HgMoF6 (P63/mmc, no. 194) by PBEsol => volume 20 Å³ per atom
Co2ZnSn4 (R-3m, no. 166) by PET-OMat-S (machine-learned potential) => ΔHf -0.1 eV/atom
Ni2CoIn2 (P3m1, no. 156) by PBEsol => ρ 8.793 g/cm³, average distance from each atom to its closest neighbor 2.457 Å, unit-cell edge length a 4.213 Å, cell parameter along the c axis 4.986 Å, average of the 11 shortest interatomic distances from the Co site 2.691 Å
SrTi3O7 (P21/m, no. 11) by r²SCAN => reciprocal of the direction-averaged inverse hole effective mass 2.305 m_0
FeNi6Zn (P4/mmm, no. 123) by MACE-MPA-0 (machine-learned potential) => arithmetic mean of the Voigt and Reuss shear moduli 85.96 GPa, isotropic Young's modulus in the Voigt–Reuss–Hill (VRH) scheme 223.2 GPa, single-crystal elastic constant C11 249.3 GPa, single-crystal elastic constant C12 144.9 GPa, single-crystal elastic constant C13 153.6 GPa, single-crystal elastic constant C33 258.9 GPa
YGaO3 (Imma) by SevenNet-0+D3(BJ) (machine-learned potential) => lowest optical-branch frequency at the BZ center (negative for an imaginary mode) -63.87 cm⁻¹
Ag2CuPbSe4 (I-4, no. 82) by r²SCAN => calculated VBM–CBM gap 0.0 eV
HfMnRhNi (F-43m, no. 216) by r²SCAN => ΔHf -0.6 eV/atom
Sc2In3YN6 (P3m1, no. 156) by HSE06 => calculated minimum vertical band gap 2.621 eV, reciprocal of the direction-averaged inverse hole effective mass 0.440 m_0
LaCuN3 (R-3m) by MACE-MPA-0 (machine-learned potential) => ΔHf 0.3 eV/atom
CoPt3Ni2Si3 (Imm2, no. 44), +1.5% uniaxial deformation along [001] by r²SCAN => calculated VBM–CBM gap 0.0 eV
HfNbGaC (P-6m2), on the lattice of TiNbGaC by r²SCAN => average DOS within approximately ±0.2 eV of the Fermi level 0.226 states/eV per atom, arithmetic mean of the Voigt and Reuss shear moduli 137.1 GPa, isotropic Young's modulus in the Voigt–Reuss–Hill (VRH) scheme 346.8 GPa, single-crystal elastic constant C11 416.5 GPa, single-crystal elastic constant C12 158.9 GPa, single-crystal elastic constant C13 170.5 GPa
ordered Mg0.25Hg0.75S (R3m, no. 160), keeping the MgCd3S4 lattice by HSE06 => average distance from each atom to its closest neighbor 2.510 Å, average of the 4 shortest interatomic distances from the Hg site 2.546 Å
Mg2GdLi (I4/mmm, no. 139) by PBEsol+U => volume 24 Å³ per atom
NaCaScF6 (P3) by DD-r²SCANH => calculated minimum vertical band gap 11.90 eV
MoO3 (P6/mmm, no. 191) by r²SCAN+SOC => average DOS within approximately ±0.2 eV of the Fermi level 0.158 states/eV per atom, Fermi velocity averaged over the Fermi surface 5.956 10⁵ m/s
BaCaScTiO6 (F-43m), on the lattice of BaSrScTiO6 by MS-B86bl => average DOS within approximately ±0.2 eV of the Fermi level 0.572 states/eV per atom
Au3AsS4 (Pmn21, no. 31) by TASK => reciprocal of the direction-averaged inverse hole effective mass 0.495 m_0
LiSnNO (Pmmn), on the lattice of LiTiNO by HSE06+BSE => index of refraction n at a wavelength of 589 nm accounting for electron-hole attraction 2.239
AgCu2SbSe4 (I-42m, no. 121) by r²SCAN+D4 => average DOS within approximately ±0.2 eV of the Fermi level 0.088 states/eV per atom
TiSn3S8 (R-3m), +2% biaxial strain in the (11-20) plane, other dimensions held by r²SCAN => average distance from each atom to its closest neighbor 2.525 Å, minimum distance from Ti to its nearest neighbors 2.484 Å, distance from Ti to its farthest first-shell neighbor 2.491 Å
B2SbAs (Cm, no. 8), +3% uniaxial deformation along [100] by PBEsol => calculated VBM–CBM gap 0.4 eV
Cr2Co3 (I4/mmm, no. 139) by PBEsol => volume 10 Å³ per atom
KSmTe2 (R-3m, no. 166) by MACE-MPA-0 (machine-learned potential) => volume 38 Å³ per atom